crystal  case  functional  remark  result
clean Cu(111) surface after addition of 1.5 H/nm²  recoil ejection of Cu from the surface, kick along the outward normal to the Cu atom, which has 9 Cu-Cu and 1 Cu-H bonds to the surface and lies 0.96 Å below the highest atom, 0.66 nm² cell at 0 K, one trajectory after a recoil of 4.851 eV, the departing fragment being the kicked atoms with any ligands that hung on them, less any that have broken away  r²SCAN molecular dynamics  -  surface-ward force on the departing fragment at 145.99 fs 0.32 eV/Å; surface-ward force on the departing fragment at 192.19 fs 0.16 eV/Å
reconstructed clean monoclinic HfO2(001) in which each replaced O then gave way to 2 F, at 2.8 per nm²  recoil ejection of HfF from the surface, kick along the outward normal to the group HfF as a whole with ligands that it shared with its neighbours, which has 4 Hf-O, 1 Hf-F and 1 F-Hf bonds to the surface and whose Hf lies 1.21 Å below the highest atom, 1.06 nm² cell at 0 K, one trajectory after a recoil of 21.16 eV, the departing fragment being the kicked atoms with any ligands that hung on them, less any that have broken away  r²SCAN molecular dynamics  -  surface-ward force on the departing fragment at 13.07 fs 5.68 eV/Å; surface-ward force on the departing fragment at 23.72 fs 5.86 eV/Å; surface-ward force on the departing fragment at 37.65 fs 6.50 eV/Å; surface-ward force on the departing fragment at 52.64 fs 6.10 eV/Å; surface-ward force on the departing fragment at 69.54 fs 5.31 eV/Å; surface-ward force on the departing fragment at 90.71 fs 3.48 eV/Å
OH-bearing amorphous SiO2 in reconstructed form, with HCl added at 2.8 per nm²  recoil ejection of Cl from the surface, kick along the outward normal to the Cl atom, which has no covalent bonds to the surface and lies 0.25 Å below the highest atom, 1.45 nm² cell at 0 K, one trajectory after a recoil of 1.915 eV, the departing fragment being the kicked atoms with any ligands that hung on them, less any that have broken away  r²SCAN molecular dynamics  may be off, as the trajectory didn't conserve energy well; a learned potential made the glass  surface-ward force on the departing fragment at 16.3 fs 0.81 eV/Å; surface-ward force on the departing fragment at 34.3 fs 0.87 eV/Å; surface-ward force on the departing fragment at 55.3 fs 1.13 eV/Å; surface-ward force on the departing fragment at 88.3 fs -1.22 eV/Å; surface-ward force on the departing fragment at 119.8 fs 0.59 eV/Å; surface-ward force on the departing fragment at 149.8 fs 0.71 eV/Å
clean W(110) surface after addition of 10.6 H/nm²  recoil ejection of WH from the surface, kick along the outward normal to the group WH as a whole with ligands that it shared with its neighbours, which has 10 W-W, 2 W-H and 2 H-W bonds to the surface and whose W lies 1.06 Å below the highest atom, 0.85 nm² cell at 0 K, one trajectory after a recoil of 11.46 eV, the departing fragment being the kicked atoms with any ligands that hung on them, less any that have broken away  r²SCAN molecular dynamics  -  surface-ward force on the departing fragment at 170.28 fs 0.32 eV/Å; surface-ward force on the departing fragment at 222.61 fs 0.49 eV/Å; surface-ward force on the departing fragment at 281.18 fs 0.21 eV/Å